DFT results

formula & space group & method & result \\
\hline
AgCuMgPd & No. 216 & DFT (r2SCAN) & interband imaginary permittivity ε″ at 3 eV 5.8; interband imaginary permittivity ε″ at 5 eV 3.3 \\
IrNiScTi & No. 216 & DFT (r2SCAN) & interband imaginary permittivity ε″ at 0.5 eV 87; interband imaginary permittivity ε″ at 0.75 eV 61; interband imaginary permittivity ε″ at 1 eV 49; interband imaginary permittivity ε″ at 1.25 eV 29; interband imaginary permittivity ε″ at 1.5 eV 19; interband imaginary permittivity ε″ at 2 eV 14 \\